{"formula": "tetragonal Ni3Ge(100) surface", "sg": "I4/mmm", "case": "9.0 Å thick film", "xc": "HSE06", "density of states within about 0.2 eV of the Fermi level [states/eV per atom]": 0.385}